Calculated properties

compound; space group; system; experiment; functional; remark; result
orthorhombic Mg2O7SrZr2; Imm2; -; -; r2SCAN; -; energy of formation -3.33 eV per atom
rhombohedral BeKP2Rb3; R3m; -; -; LDA; -; energy of formation -0.38 eV per atom
rhombohedral GaInO4Zn; R3m; -3% biaxial strain in the (11-20) plane; GaInO4Zn (amorphous): electron mobility = 10 cm²/(V s) (Hall mobility, low-quality film (low laser fluence), annealed at 400 C); PBEsol on HSE06 bands with spin–orbit coupling; -; "electron mobility at 300 K (mean over directions) 314.3 cm²/(V s); electron mobility at 300 K (in the strained plane, on average) 298.2 cm²/(V s); electron mobility at 300 K (normal to the strained plane) 346.5 cm²/(V s)"
tetragonal Cu2MgS4Si; I-42m; -; -; PBEsol; -; mean electron mass 0.23 electron masses
monoclinic ILuMoO4; C2/m; -; -; PET-MAD-S 1.6 (machine-learned potential); -; bulk modulus 74 GPa
rhombohedral Cl6Cs2InK; R-3; -; -; PBEsol; -; volume 32.2 Å³ per atom
triclinic As4OsSi4; P1; on the lattice of OsSi4P4; -; r2SCAN; -; "mean distance to the nearest neighbour 2.277 Å; mean distance from the As site to its 4 nearest neighbours 2.340 Å"
BaSrGa2Al2; P4mm; -; -; PBEsol; -; bulk modulus 35 GPa
hexagonal SeZn; P6222; -; -; HSE06+D3; -; highest zone-centre vibration of the computed cell 236.1 cm⁻¹
monoclinic Se3Ta2; P21/m; -1% biaxial strain in the (010) plane; -; r2SCAN+SOC; -; volume 20.1 Å³ per atom
rhombohedral H2KPtRb; R3m; -; -; EV93; -; "mean electronic relative permittivity 3.119; long-wavelength refractive index (mean over directions) 1.766; birefringence (extraordinary less ordinary index) -0.106"
orthorhombic Se2V; Pbca; on the lattice of HfSe2; -; PBEsol; -; lowest optical phonon at the zone centre (negative if imaginary) -78.61 cm⁻¹
KIrSe2; R-3m; -; -; r2SCAN+rVV10; -; volume 22.6 Å³ per atom
trigonal ordered Hg0.25Zn0.75Se0.75Te0.25; P3m1; -; -; PBEsol; without LO-TO splitting; top optical phonon 221 cm⁻¹
Se2Te; C2; -; -; optPBE-vdW; doubtful: it relaxed to a cell whose proportions differ from the given one's by over 8%; energy of formation -0.02 eV per atom
cubic ordered Cs0.5Rb0.5VN2; F-43m; -1% uniaxial strain along [110]; -; PBEsol; without LO-TO splitting; top optical phonon 1060 cm⁻¹
CrP; I41md; on the lattice of VP; -; HSE06; -; net moment 0.70 μB per atom
monoclinic BrCsHI; Pm; -; -; MVS; doubtful; hole mass (harmonic mean over directions) 1.322 m_e
rhombohedral BaF6Ir; R-3m; -1.5% biaxial strain in the (11-20) plane; -; SevenNet-l3i5 (machine-learned potential); without LO-TO splitting; top optical phonon 582 cm⁻¹
tetragonal Cs2IKO; P4/mmm; -; -; r2SCAN+D4; -; energy of formation -1.47 eV per atom
orthorhombic PtV2Zn5; C222; -; -; PBEsol; -; "density of states within about 0.2 eV of the Fermi level 0.782 states/eV per atom; spin polarisation near the Fermi level 38.09 %; shear modulus (Hill average) 31.52 GPa; Young's modulus (Hill average) 87.41 GPa; largest spin moment on one atom 1.209 μB; Poisson's ratio (Hill average) 0.387"
tetragonal AlTa8; I4/mmm; -0.5% biaxial strain in the (001) plane; -; r2SCAN; -; volume 17.8 Å³ per atom
monoclinic NiPtS4; P2/m; -; -; rVV10; -; bulk modulus 56 GPa
cubic OsSi2; Fm-3m; -; OsSi2 (Cmce): formation enthalpy = -114.7 kJ/mol; OFR2; -; energy of formation -0.10 eV per atom
PdAuAgSn; I-4m2; -; -; optPBE-vdW; -; calculated band gap 0.00 eV
monoclinic CdHgO4V; Cm; -; -; mTASK; -; largest spin moment on one atom 1.219 μB
cubic GaMg7; Fm-3m; -; -; r2SCAN-L; -; volume 20.9 Å³ per atom
trigonal Ga3Ge2O14SbSr3; P321; +3% biaxial strain in the (0001) plane, other dimensions held; -; PBEsol+D3(BJ); -; calculated smallest direct gap 3.015 eV
orthorhombic Cu3Ni3Sn2; Fmmm; +3% biaxial strain in the (100) plane; -; PBEsol; -; calculated band gap 0.00 eV
monoclinic AgAuIn2Zr8; C2/m; +2% biaxial strain in the (001) plane; -; PBEsol; -; volume 21.2 Å³ per atom
trigonal GeSe2Sn2Te; P3m1; -; -; PBEsol; -; volume 26.3 Å³ per atom
rhombohedral LaNaNbO6Sc; R3; -; -; PBEsol; -; "mean electronic relative permittivity 4.416; long-wavelength refractive index (mean over directions) 2.101; birefringence (extraordinary less ordinary index) -0.040"